compound & symmetry & system & method & remark & result \\
\hline
alpha-quartz silicon(IV) oxide & - & complex of Zr on the Si site and the H interstitial, net spin 1 μB at charge 0 and 0 μB at charge -1, in a metastable form at charge 0 & hybrid DFT (HSE06) & one charge is never the lowest (negative U); one vibration describes it poorly; such barriers missed their lab check, and real ones can be far lower & classical electron trapping barrier from configuration-coordinate potential energy curves, defect charge 0 before capture 0.16 eV; Marcus electron-capture barrier, q = 0 0.15 eV \\
pristine monoclinic HfO2(001) & - & O atom (bonded to C, and to Hf of the surface) of intact adsorbed CO, coverage 0.95 per nm² & HSE06 ΔSCF on r2SCAN+rVV10 geometries & its lab check passed, but had no case like this; the surface is metastable, as it has a lower form; a bond of the surface opens & O 1s core ionization energy (relative to the vacuum level of the surface with no adsorbate, calibrated using one experimental peak) 537.99 eV; binding energy offset of the oxygen 1s photoemission peak from the substrate's own peak 1.95 eV \\
SiCl2F2 adsorbed on Ti5Si3(0001) exposing both Si and Ti atoms & - & - & rev-vdW-DF2 & the program warned about an electronic state & adsorption-induced change in zero-point energy -0.01 eV; net charge of the adsorbed species by Bader analysis -1.27 e; adsorbate-induced work function change, one adsorbate per 1.44 nm² 0.50 eV; highest harmonic vibrational frequency of the adsorbate 837 cm-1 \\
O diffusion toward the bulk at the W(100) surface & - & 1.2 O atoms/nm², from its most stable site up to 2.15 Å deep to that 2.15 to 4.3 Å deep & RPBE on rescaled rev-vdW-DF2 geometries & the same calculation in rev-vdW-DF2 missed its lab check & overall classical barrier height (ZPE excluded) 0.49 eV \\
GaAl3P4 & P-43m, cubic & As on the Ga site, an ordered alloy & hybrid DFT (HSE06) & - & zero-phonon line for hole capture in charge state 0 1.33 eV; structural relaxation energy after a defect of charge 0 captures a hole 0.19 eV; avg. phonon energy (h⁺ capture at q = 0) 44 meV; Huang–Rhys factor (lower bound) for hole capture in the 0 charge state 4.4; classical barrier for nonradiative hole capture in charge state 0 1.72 eV; Eem (radiative h⁺ capture, initial charge 0) 1.14 eV \\
titanium(IV) carbide & Fm-3m, cubic & Sb on the C site, rich limits set by the pure elements or spontaneous vacancies, ignoring other compounds & DFT (r2SCAN) & not checked against measurements & dissolution energy of Sb from bulk Sb (Ti-rich) 5.90 eV; dissolution energy of Sb from bulk Sb (C-rich) 6.70 eV \\
germanium (space group Fd-3m) with a substitutional zinc concentration of 1.4×10²¹ atoms/cm³ (3.12 at.%) & - & periodic array of neutral dopants, at the undoped r2SCAN lattice, no spin-orbit coupling, conduction band edge taken at L & DFT (r2SCAN) & the same calculation in HSE06 missed its lab check; the band edge that is followed isn't the host's outermost in this method & theoretical doping-induced band gap change between the host-like band edges -0.145 eV \\
gaseous SiClI & - & name: chloroiodosilylene & binary-encounter-Bethe (BEB) theory on Hartree-Fock orbitals with an ωB97M-V threshold & this method missed its lab check & peak total electron-impact ionisation cross-section 11.7 Å² \\